Calculated properties

Na2UHf2Te6 [C2/m] / r2SCAN+rVV10 / V/N: 31.0 Å³ per atom
SnAlSe [R-3m] / r2SCAN+rVV10 / calculated E_g (with SOC): 0.00 eV